DFT results

| compound | space group | case | method | result |
|---|---|---|---|---|
| Lu<sub>2</sub>RhCuGe<sub>4</sub> | No. 38 | under uniaxial strain of -3% in the [010] direction | r²SCAN | longest distance from Lu to its first shell of neighbours 3.481 Å; mean transverse strain 0.910 % |
| ordered In0.25Ga0.25Al0.5Sb | R3m | - | DFT-LDA | theoretical band gap 0.0 eV |